Calculated properties

Formula; System; Theory; Remark; Optical (vertical) defect level for charge -3 → -2, referenced to the valence band edge of In0.5Ga0.5As [eV]; Structural relaxation energy after vertical charging, q = -3 to q = -2 [eV]; ΔQ (-2/-3) [amu^½ Å]
a Ga vacancy near the interface of Al2O3 on As-terminated In0.5Ga0.5As(001); 2.4 Å into the In0.5Ga0.5As from interface 1, the upper As-terminated (001) face of In0.5Ga0.5As against Al2O3, at a site bonded to 4 As; HSE06; "one site in one model; one charge is only metastable; includes a wider rearrangement of the stack; the carrier is trapped on other atoms nearby; not converged with the cell's size; this method missed its lab check; includes rebonding"; -0.10; 0.69; 31.6